Calculated properties

PBEsol run on Hf2Nb2WC5 (space group R3m, No. 160), ordered R3m structure with 10% unlike-atom pairs finished: volume per atom = 11.3 Å³/atom
MACE-MPA-0 (machine-learned potential) run on Cd2ZnGe2O7 (space group P-421m, No. 113) (remark: without LO-TO splitting) finished: highest Γ-point phonon frequency = 753 cm⁻¹
PBEsol run on Ir3RuO8 (space group Immm, No. 71), uniaxial strain ε = +1% along [100] finished: volume per atom = 10.5 Å³/atom
HSE06 run on Fe3CoSi4 (space group R3), +3.6% biaxial strain in the (0001) plane finished: magnetic moment per atom = 0.62 Bohr magnetons per atom